Calculated properties

1. GaTlPAs(11-20) surface in R3m, no. 160, 6.2 Å thick film: PBEsol surface energy σ 0.58 J m⁻²
2. FeGa3 in P42/mnm, (001) surface, 16.5 Å film: PET-OMat-S (machine-learned potential) surface energy σ 1.51 J m⁻²
3. MoW2Ta2(110) surface in I4mm, no. 107, 9.1 Å thick film: PBEsol (remark: doubtful: it includes the strain energy of another functional's geometry) surface energy σ 3.21 J m⁻²
4. pyrite-type OsS2(001) surface in Pa-3, no. 205, 8.4 Å thick film: r2SCAN surface energy σ 1.49 J m⁻²
5. Cu3Au-type Ir3Zr(111) surface, 13.8 Å thick film: PBE surface energy σ 2.37 J m⁻²
6. NiCoSi(100) surface in Pmn2_1, no. 31, 7.4 Å thick film: PBE surface energy σ 2.25 J m⁻²
7. VTi2N3(110) surface in I4/mmm, no. 139, 8.3 Å thick film: PET-OMat-S (machine-learned potential) surface energy σ 0.98 J m⁻²
8. Pd2SrGe2(100) surface in I4/mmm, no. 139, 8.7 Å thick film: optB88-vdW (remark: doubtful: it includes the strain energy of another functional's geometry) surface energy σ 1.08 J m⁻²